At the MS-B86bl level, VTaO4 [P2/c] shows a calculated largest eigenvalue gap in the neighborhood of the Fermi level of 1.649 eV and a calculated occupied-unoccupied gap of 0.484 eV. According to r²SCAN, a (10$\bar{1}$1)-oriented surface of MnNaCl$_{3}$ [R$\bar{3}$] (t$_{film}$ = 10.8 Å) has an IP of 5.87 eV. At the GGA-PBEsol level, Bi$_\text{Zr}$ in WZrN$_{2}$ [P$\bar{6}$m2] (site fraction 1/8) shows a substitution energy E$_{sub}$ of 7.85 eV. According to RS-DDH, Hg$_\text{Tl}$ in SnTlBr$_{3}$ [R3c] (site fraction 1/6) (remark: doubtful) has a total magnetization of the cell of 0.500 μ_B and a maximum atom-resolved spin moment of 0.057 μ_B. According to GGA-PBEsol, Ga2Ge2O7 [P21/c] (remark: doubtful) has a harmonic average of the effective mass of holes over crystal directions of 2.190 m_0. At the r²SCAN level, Va$_\text{Ge}^{0}$ (site 5 of 5) in ordered Sn$_{0.1}$Ge$_{0.9}$ [I$\bar{4}$m2] (30-atom cell, Ge-rich growth conditions) shows an E$_{form}$ of 1.99 eV. At the r²SCAN level, Rh$_{4}$CrTi$_{5}$ [P4/mmm] shows a lowest optical phonon frequency at Γ (imaginary shown as negative) of 25.78 1/cm. At the HSE level, a (1 0 0)-oriented surface of ZnTl$_{2}$SiTe$_{4}$ [I$\bar{4}$2m] (t$_{film}$ = 8.3 Å) shows a calculated direct band gap of 1.451 eV.